1. Ca5Mg (P-62m, no. 189), V_Mg[0] defect, 36-atom cell, Ca-rich: DFT-HSE06 (remark: doubtful: it includes the strain energy of another functional's geometry) defect formation energy 1.37 eV